Calculated properties

Q: What does r2SCAN give for Cs2Cu2Cl2IBr [Amm2] (remark: doubtful)?
A: The hole effective mass mh* harmonically averaged over directions is 3.691 mₑ.

Task: estimate the r2SCAN result for Ag2B2Te3Se [#5].
Answer: hole effective mass mh* harmonically averaged over directions 0.225 mₑ and max. Γ phonon freq. (computed cell) 545.8 cm^-1

Task: estimate the AM05 result for Ag2SiS3 [#36].
Answer: hole effective mass mh* harmonically averaged over directions 0.746 mₑ

Q: What does vdW-DF give for Mg2Zn2Se3Te [C2]?
A: The hole effective mass mh* harmonically averaged over directions is 0.369 mₑ.

Task: estimate the HSE06 result for KGaGeSe4 [#82] (remark: doubtful).
Answer: hole effective mass mh* harmonically averaged over directions 1.063 mₑ

Q: What does r2SCAN give for Mg2Zn2S3Te [#38]?
A: The hole effective mass mh* harmonically averaged over directions is 0.454 mₑ.

Task: estimate the HISS result for Li2CdSnTeSe3 [#8] (remark: doubtful).
Answer: hole effective mass mh* harmonically averaged over directions 0.483 mₑ

Q: What does TM give for La2CN2O2 [#164] (remark: doubtful)?
A: The hole effective mass mh* harmonically averaged over directions is 2.052 mₑ.